Simulation summary

Calculations on Hf5C4N in R-3m with DFT-r2SCAN yield a cell volume per atom of 12.3 Å³/atom.
Calculations on Co₇Cr in P4/mmm ((001) biaxial strain, ε = +3%) with DFT-r2SCAN (remark: doubtful) yield an E(ε) − E(0) of 7.631 meV/atom and an average in-plane stress (tensile positive) of 3.475 GPa.
With DFT-PBEsol, we obtain for AgAlY in C2/m a lattice parameter along the a axis of 10.38 angstrom, a unit cell dimension b of 4.505 angstrom, a length of lattice vector c of 7.130 angstrom, a mass per unit volume of 5.922 g/cm3, a mean NN distance of 2.757 angstrom and a ∠(a, c) of the conventional cell of 131.2 deg.
Calculations on C₄H₄O₂ in P2₁ (under 2 GPa pressure) with PBEsol+D3(BJ) yield an electron effective mass m* of 1.65 m_0.